Computed values

Calculations on wolframite nickel tungstate with hybrid DFT (HSE06) yield a heat of formation of -1.96 eV atom⁻¹. In the lab, it shows a formation enthalpy of -1128.8 kJ/mol (monoclinic, 298 K).